Computed values

With optB86b-vdW, we obtain for Ag2 Hg1 Se3 Sn1 Te1 (No. 8) a density ρ of 6.34 g/cc and an E$_{compound}$ − E$_{competing}$ phases of 57 meV per atom.

Calculations on CuMg$_7$O$_8$ (copper magnesium oxide) (No. 123) with Meep, on r2SCAN+U with the gap of HSE06 yield a wire grid polarizer contrast ratio at 193 nm of 1.2 dB and a wire-grid polarizer transmittance at 193 nm of 89 %.

Experimentally, OsSbTe (P21/c) has a density of 10.96 g/cm³ (arsenopyrite type, 298 K, X-ray density). With r²SCAN, we obtain for OsSbTe (P21/c) a density ρ of 10.82 g/cc, an E$_{compound}$ − E$_{competing}$ phases of -2 meV per atom and an energy of cohesion of 4.44 eV atom⁻¹.

With HSE, we obtain for PbZrO$_4$ (lead zirconium oxide) (No. 13) a theoretical smallest direct gap of 3.43 eV.

Calculations on Ge1 La4 S3 (No. 139) with r²SCAN yield a bulk elastic modulus of 75 GPa.

With r²SCAN, we obtain for the (10$\bar{1}$1) face of Lu-Hg-In compound LuHgIn (No. 189) a surface formation energy of 1.01 J m⁻².

Calculations on the (10$\bar{2}$) face of Sc$_5$O (scandium oxide) (No. 15) with r²SCAN yield a surface formation energy of 1.27 J m⁻².

With r²SCAN, we obtain for the (103) face of Hf-Au compound Hf$_2$Au (No. 139) a surface formation energy of 1.80 J m⁻².

Calculations on the (100) face of Ni3 O11 P3 (No. 14) with r²SCAN yield an E$_{vac}$ − E$_F$ of 8.52 eV.

With r2SCAN+rVV10, we obtain for the Ag-Bi compound AgBi$_3$ (No. 44) a formation energy from the elements of 0.16 eV atom⁻¹.

Calculations on ScInSe2 (R-3m) (element: In) with r2SCAN, harmonic yield a lowest zone-center optical phonon frequency from r2SCAN (imaginary modes shown as negative) of 42 cm-1, a maximum Γ-point phonon frequency ω$_{max}$ (r²SCAN, no non-analytic term correction) of 270 cm-1, an ω$_{min}$ at cell-doubling q-points (r2SCAN, negative if imaginary) of -8 cm-1, a most negative vibrational frequency with the r2SCAN meta-GGA (0 if all frequencies are real) of -15 cm-1 and a highest lattice vibrational frequency from the r2SCAN meta-GGA of 291 cm-1.

Calculations on the (01$\bar{1}$1) face of Ca$_3$Bi$_2$ (tricalcium dibismuthide) (No. 164) with r2SCAN+rVV10 yield an E$_{vac}$ − E$_{VBM}$ of 3.24 eV.

With Boltzmann equation in r2SCAN+rVV10, we obtain for S3 Sb1 Sc1 (No. 62) (temperature: 300) a BTE-calculated mean phonon thermal conductivity κ$_{ph}$ at room temperature using the r²SCAN functional of 2.62 W/m·K, a vdW-corrected r2SCAN phonon thermal conductivity κ$_{ph}$ in the direction of poorest heat conduction at room temperature of 1.10 W/m·K, a ratio of κ$_L$ in the most conductive direction to that in the least conductive at room temperature (Boltzmann transport, r²SCAN) of 4.78, a r2SCAN+vdW average phonon linewidth-to-frequency ratio at room temperature of 2.3 % and a wave-like tunneling fraction of the lattice thermal conductivity at room temperature from the Boltzmann transport equation with r2SCAN of 7.90 %.

With perturbation theory (r2SCAN), we obtain for AgCuZnSiTe4 (I-4) (temperature: 600, bands: hse06, carriers: holes, doping: 19) an optical dielectric constant (AMSET input) of 10.0.

Calculations on LaAuO3 (Pbcm) (temperature: 300, mass of: Au, mass: 79.0) with Boltzmann equation in the hybrid HSE06, with Au's mass set to 79 yield a coherence fraction κ$_C$/κ$_L$ at room temperature (HSE06 phonon BTE, one element's mass changed) of 4.99 %, a four-phonon scattering fraction for heat-carrying phonons at room temperature (BTE, HSE06, one element's mass changed) of 3.9 %, a median mean free path for heat conduction at room temperature from the phonon Boltzmann equation with HSE06 and a modified mass for one element of 50.3 nm, a HSE06 phonon BTE thermal conductivity in the a direction at room temperature with a modified mass for one atomic species of 5.54 W/m·K, a κ$_L$ along b at room temperature (BTE, HSE06, one element's mass modified) of 4.79 W/m·K and a c-axis κ$_L$ at room temperature (HSE06, phonon BTE, one element's mass modified) of 8.21 W/m·K.

Calculations on the Nb-Ga compound Nb$_2$Ga$_3$ (No. 43) with r²SCAN yield a net magnetic moment μ of 0.00 μB/atom.

With r²SCAN, we obtain for the (100) face of Na$_2$ZnSnS$_4$ (sodium zinc tin sulfide) (No. 82) an E$_{vac}$ − E$_{VBM}$ of 6.40 eV.

With Boltzmann equation in r2SCAN, we obtain for La$_3$ScO$_6$ (lanthanum scandium oxide) (No. 206) (temperature: 300) a lattice thermal conductivity (κ$_{xx}$ + κ$_{yy}$ + κ$_{zz}$)/3 at room temperature in r2SCAN of 2.63 W/m·K, a r2SCAN BTE phonon thermal conductivity κ$_{ph}$ in the direction of poorest heat conduction at room temperature of 2.63 W/m·K, a ratio of κ$_L$ in the most conductive direction to that in the least conductive at room temperature (Boltzmann transport, r²SCAN) of 1.00, an average phonon linewidth-to-frequency ratio at room temperature from the Boltzmann transport equation with r2SCAN of 4.80 % and a wave-like tunneling fraction of the lattice thermal conductivity at room temperature from the Boltzmann transport equation with r2SCAN of 21.77 %.

Calculations on Ba3Ru2O7 (I4/mmm) with r²SCAN (remark: the magnetic order is undecided) yield a maximum on-site magnetic moment of 1.14 μB, a saturation magnetisation μ_0M_s of 0.28 T, an absolute DOS spin polarization at E$_F$ of 77 % and a FM stabilisation energy against the most favourable competing order of 1 meV per magnetic atom.

Calculations on Zn2CoTeO6 (C2/c) with Boltzmann equation in r2SCAN+U (remark: without scattering by spins) yield a r2SCAN+U Boltzmann-transport phonon thermal conductivity anisotropy factor (highest/lowest direction) at room temperature of 1.62, a lattice thermal conductivity along the least conductive direction at room temperature (BTE, r2SCAN+U) of 8.16 W/m·K and an average κ$_{lat}$ (r2SCAN+U, 300 K) of 11.03 W/m·K.

Calculations on the (210) face of A15 Zr$_3$Au with r²SCAN yield an E$_{vac}$ − E$_F$ of 3.70 eV.

Calculations on LiLa3Se4 (Pm-3m) with r2SCAN+rVV10 yield a shear modulus μ of 34 GPa and an E-modulus of 88 GPa.

Calculations on Ca$_3$CdO$_4$ (calcium cadmium oxide) (No. 65) with an independent-particle absorption spectrum (r2SCAN+rVV10, shifted to HSE06's gap) (remark: by direct transitions alone, 0.33 eV above the indirect gap) yield an E(α = 1 μm⁻¹) of 4.59 eV.

With r2SCAN+rVV10, we obtain for Mg$_2$CdO$_3$ (magnesium cadmium oxide) (No. 71) a bulk elastic modulus of 160 GPa.

Calculations on the La-Pt-Bi compound La$_4$Pt$_2$Bi (No. 122) with r2SCAN+rVV10 yield a bulk elastic modulus of 39 GPa.

Calculations on Sc$_6$NpO$_{12}$ (scandium neptunium oxide) (No. 148) with Boltzmann equation in r2SCAN (remark: without scattering by spins) yield a ratio of κ$_L$ in the most conductive direction to that in the least conductive at room temperature (Boltzmann transport, r²SCAN) of 1.21, a r2SCAN BTE phonon thermal conductivity κ$_{ph}$ in the direction of poorest heat conduction at room temperature of 5.99 W/m·K, a BTE-calculated mean phonon thermal conductivity κ$_{ph}$ at room temperature using the r²SCAN functional of 6.41 W/m·K and a direction-averaged κ$_L$ (r2SCAN, 300 K, 50 nm grains) of 3.6 W/m·K.

With r2SCAN+U+rVV10, we obtain for zincblende cobaltous oxide a four-phonon scattering fraction for heat-carrying modes at room temperature from the Boltzmann transport equation with r2SCAN+U of 20.5 %, a phonon mean free path at 50% cumulative lattice thermal conductivity at room temperature (BTE, r2SCAN+U) of 127.0 nm and an increase in lattice thermal conductivity on full isotopic purification at room temperature (dispersion-corrected r2SCAN+U) of 0.07 %.

With r2SCAN0, we obtain for Mg$_2$SnO$_4$ (magnesium orthostannate) (No. 36) a net magnetic moment μ of 0.00 μB/atom.

With r²SCAN, we obtain for Sc$_3$HfN$_4$ (scandium hafnium nitride) (No. 221) a shear modulus μ of 184 GPa and an E-modulus of 438 GPa.

Calculations on BiScTe3 (P2/m) with r2SCAN+rVV10 yield a bulk elastic modulus of 29 GPa.

Calculations on the (103) face of B2 Nb5 Si1 (No. 140) with r²SCAN yield a surface formation energy of 2.91 J m⁻².

Calculations on CaFe2Cl8 (C2/c) with r2SCAN+U+rVV10 yield a net magnetic moment μ of 0.00 μB/atom.